Calculated properties

When the (0001) face of Br₆HfIn₂ (R3̄, no. 148) is calculated with r²SCAN+rVV10, the E_vac − E_CBM (semilocal DFT) is 3.72 eV and the semilocal ionization energy is 6.49 eV.
When the (111) face of Ca₂SnO₄ (calcium orthostannate) (Pbam, no. 55) is calculated with r²SCAN+rVV10, the E_vac − E_CBM (semilocal DFT) is 2.08 eV and the semilocal ionization energy is 5.58 eV.
We ran r²SCAN+rVV10 on the (010) surface of GdTaO4 (P2/c) and found that its E_vac − E_CBM (semilocal DFT) is 3.28 eV and its semilocal ionization energy is 7.78 eV.
We ran r²SCAN+rVV10 on the (112̄0) face of SeTeZn₂ (R3m, no. 160) and found that its E_vac − E_CBM (semilocal DFT) is 4.26 eV and its semilocal ionization energy is 5.29 eV.
When the (111̄) face of Ba₂LaO₆Ta (C2/m, no. 12) is calculated with r²SCAN (remark: edges about 1.0 eV deeper on a face of like energy), the E_vac − E_CBM (semilocal DFT) is 0.51 eV and the semilocal ionization energy is 4.65 eV.
We ran r²SCAN+rVV10 on the (130) surface of Ba2CdAs2 (Cmc21) and found that its E_vac − E_CBM (semilocal DFT) is 2.07 eV and its semilocal ionization energy is 2.95 eV.
We ran r²SCAN+rVV10 on the (010) face of CFN₂Pr (Cmcm, no. 63) (remark: about 1.6 eV less on a face of like energy; 4f levels left out) and found that its E_vac − E_CBM (semilocal DFT) is 3.49 eV and its semilocal ionization energy is 6.68 eV.
When the (110) face of GeIn₂N₄Zn (I4̄2m, no. 121) is calculated with r²SCAN (remark: from the mean of two faces 0.9 eV apart), the E_vac − E_CBM (semilocal DFT) is 4.96 eV and the semilocal ionization energy is 5.74 eV.
We ran r²SCAN+rVV10 on the (010) face of SrTeO₄ (strontium tellurate) (Pbcn, no. 60) (remark: about 1.4 eV more on a face of like energy) and found that its E_vac − E_CBM (semilocal DFT) is 2.70 eV and its semilocal ionization energy is 5.92 eV.
When the (213̄4) face of CrHo₃O₆ (R3̄, no. 148) is calculated with r²SCAN+rVV10 (remark: 4f levels left out), the E_vac − E_CBM (semilocal DFT) is 1.21 eV and the semilocal ionization energy is 4.16 eV.
When the (10-14) surface of dolomite-type SrSn(BO3)2 (R-3) is calculated with r²SCAN+rVV10 (remark: about 0.9 eV more on a face of like energy), the E_vac − E_CBM (semilocal DFT) is 2.37 eV and the semilocal ionization energy is 7.03 eV.
When the (112̄2) face of INaNiO₆ (P312, no. 149) is calculated with r²SCAN+U+rVV10, the E_vac − E_CBM (semilocal DFT) is 5.71 eV and the semilocal ionization energy is 7.67 eV.
We ran r²SCAN+rVV10 on the (211) face of BeCu₂SiTe₄ (I4̄2m, no. 121) and found that its E_vac − E_CBM (semilocal DFT) is 4.23 eV and its semilocal ionization energy is 4.54 eV.
We ran r²SCAN on the (100) face of LuAlO₃ (LuAP) (Pnma, no. 62) (remark: about 0.6 eV less on a face of like energy) and found that its E_vac − E_CBM (semilocal DFT) is 0.30 eV and its semilocal ionization energy is 7.08 eV.
When the (100) surface of Sr7W4O19 (C2/m) is calculated with r²SCAN+rVV10 (remark: about 1.5 eV less on a face of like energy; the crystal distorts in a learned potential), the E_vac − E_CBM (semilocal DFT) is 3.01 eV and the semilocal ionization energy is 6.23 eV.
We ran r²SCAN+rVV10 on the (110) face of CuGaTe₄Zn₂ (I4̄2m, no. 121) and found that its E_vac − E_CBM (semilocal DFT) is 3.82 eV and its semilocal ionization energy is 5.00 eV.
When the (0001) face of Bi₄GeS₇ (P3̄m1, no. 164) is calculated with r²SCAN+rVV10, the E_vac − E_CBM (semilocal DFT) is 5.24 eV and the semilocal ionization energy is 6.07 eV.
We ran r²SCAN on the (101) surface of Cs3OCl (Pnma) and found that its E_vac − E_CBM (semilocal DFT) is -0.20 eV and its semilocal ionization energy is 2.03 eV.
We ran r²SCAN+rVV10 on the (100) face of BeHg₂Te₃ (Cmc2₁, no. 36) and found that its E_vac − E_CBM (semilocal DFT) is 4.27 eV and its semilocal ionization energy is 5.07 eV.
When the (111) face of thenardite-type cadmium orthosilicate is calculated with r²SCAN, the E_vac − E_CBM (semilocal DFT) is 3.44 eV and the semilocal ionization energy is 5.62 eV.
When the (010) face of beta-lithium gallate is calculated with r²SCAN+rVV10, the E_vac − E_CBM (semilocal DFT) is 3.28 eV and the semilocal ionization energy is 7.22 eV.
When the (101̄) face of larnite (dicalcium silicate) is calculated with r²SCAN+rVV10 (remark: about 1.2 eV less on a face of like energy), the E_vac − E_CBM (semilocal DFT) is 0.58 eV and the semilocal ionization energy is 6.24 eV.
When the (001) surface of TlLaTiO4 (P4/nmm) is calculated with r²SCAN+rVV10, the E_vac − E_CBM (semilocal DFT) is 2.05 eV and the semilocal ionization energy is 4.73 eV.
When the (111̄) face of AgHg₂InS₄ (Cm, no. 8) is calculated with r²SCAN+rVV10, the E_vac − E_CBM (semilocal DFT) is 5.40 eV and the semilocal ionization energy is 5.48 eV.